Compound & Space group & Case & Theory & Remark & Net p spin on the atom (in its PAW sphere) [electrons] \\
\hline
wurtzite GaN & P63mc & Sc on Ga's site next to interstitial N, charge 0, spin 1/2, about C1 symmetry, nucleus: N with 1 N at 1.34 Å, 1 Ga at 1.84 Å and 1 Sc at 2.01 Å, part of the defect and with the most spin & hybrid DFT (HSE06) & - & 0.405 \\
h-BN & P6$_{3}$/mmc, No. 194 & C–H defect pair ($\mathrm{C_{N}}$–$\mathrm{H_{i}}$), at the measured lattice, charge -1, spin 1/2, about C3v symmetry, nucleus: N with 3 B at 1.43 to 1.48 Å, 2.3 Å from the atom with the most spin, mean of 3 alike & hybrid DFT (HSE06) & this charge is never the stable one & 0.003 \\
sapphire (Al$_{2}$O$_{3}$) & - & Ga–vacancy defect pair ($\mathrm{Ga_{Al}}$–$\mathrm{V_{Al}}$), charge -2, spin 1/2, about C1 symmetry, nucleus: O with 4 Al at 1.86 to 2.04 Å, 2.48 Å from the atom with the most spin & hybrid DFT (HSE06) & - & 0.104 \\
monoclinic O$_{2}$Zr & - & In incorporated on the Zr sublattice, charge +1, spin 1, about C1 symmetry, nucleus: O with 3 Zr at 2.05 to 2.18 Å, 2.7 Å from the atom with the most spin & hybrid DFT (HSE06) & a lower, rearranged state exists & 0.063 \\
α-quartz O$_{2}$Si & - & S–O defect pair ($\mathrm{S_{O}}$–$\mathrm{O_{i}}$), charge -1, spin 1/2, about C1 symmetry, nucleus: O with 2 Si at 1.62 Å, 2.77 Å from the atom with the most spin & hybrid DFT (HSE06) & this charge is never the stable one & 0.012 \\
monoclinic Ga$_{2}$O$_{3}$ & - & Te incorporated on the O sublattice, charge +1, spin 1/2, on the O site with 3 Ga at a mean 1.91 Å, about Cs symmetry, nucleus: O with 3 Ga at 1.85 to 1.94 Å, 3.26 Å from the atom with the most spin, mean of 2 alike & hybrid DFT (HSE06) & this charge is never the stable one & 0.020 \\
cubic Y2O3 & Ia-3 & Si on Y's site, charge 0, spin 1/2, on the Y site with 6 O at a mean 2.28 Å, about C1 symmetry, nucleus: O with 4 Y at 2.25 to 2.30 Å, 4.2 Å from the atom with the most spin & hybrid DFT (HSE06) & this charge is never the stable one & 0.007 \\
monoclinic HfO$_{2}$ & P2$_{1}$/c, No. 14 & Si–N defect pair ($\mathrm{Si_{Hf}}$–$\mathrm{N_{i}}$), charge +2, spin 1/2, about C1 symmetry, nucleus: O with 1 Si at 1.64 Å and 2 Hf at 2.08 to 2.15 Å, 2.68 Å from the atom with the most spin & hybrid DFT (HSE06) & - & 0.010 \\
hafnon (HfO$_{4}$Si) & - & La–vacancy defect pair ($\mathrm{La_{Hf}}$–$\mathrm{V_{O}}$), charge +2, spin 1/2, about C1 symmetry, nucleus: O with 1 Si at 1.64 Å and 2 Hf at 2.11 to 2.26 Å, 2.68 Å from the atom with the most spin & hybrid DFT (HSE06) & the defect's images may have set the spin's place & 0.011 \\
tetragonal O$_{3}$SrTi & I4/mcm, No. 140 & Cd incorporated on the Ti sublattice, charge -1, spin 1/2, about C1 symmetry, nucleus: O with 1 Ti at 1.91 Å, 1 Cd at 2.22 Å and 2 Sr at 2.45 to 2.51 Å, 2.24 Å from the atom with the most spin & hybrid DFT (HSE06) & this charge is never the stable one; some of the distortion may be the host's own & 0.365 \\
α-quartz GeO$_{2}$ & P3$_{1}$21, No. 152 & F–Si defect pair ($\mathrm{F_{O}}$–$\mathrm{Si_{Ge}}$), charge 0, spin 1/2, about C1 symmetry, nucleus: O with 2 Ge at 1.74 to 1.78 Å, 1.78 Å from the atom with the most spin & hybrid DFT (HSE06) & this charge is never the stable one & 0.102 \\
HfZrO4 & Pc & Al on Zr's site next to N on O's site, polar orthorhombic phase, Hf and Zr in alternate (001) planes, charge +3, spin 1/2, on the O site with 1 Hf and 2 Zr at a mean 2.11 Å, about C1 symmetry, nucleus: O with 1 N at 1.35 Å and 2 Hf at 2.22 to 2.30 Å, 1.35 Å from the atom with the most spin & hybrid DFT (HSE06) & - & 0.087 \\